Computed values

1. transition state of the gas-phase protolysis Cu(P(CH3)3)Cp + HCl → Cu(P(CH3)3)Cl + CpH, singlet PES: ωB97X-D3(BJ) r(Cu–C) for the bond being broken 2.15 Å, Mayer bond order of the breaking Cu–C bond 0.96, r(H–Cl) for the bond being broken 1.37 Å, Mayer bond order of the breaking H–Cl bond 0.75, length of the developing copper–chlorine bond 2.71 Å, Mayer bond order (MBO) of the Cu–Cl bond being formed 0.16